Computed values

When a neutral Ti-on-Nb antisite defect in TiNbMo6 (No. 123) (periodic cell with 32 atoms) is calculated with r2SCAN, the density of states within about 0.4 eV of the Fermi level is 0.664 states/eV per atom.
We ran BLYP on Zr substituting for Sc in LaScAl4 (F-43m) (1 in 4) and found that its density of states within about 0.4 eV of the Fermi level is 0.606 states/eV per atom.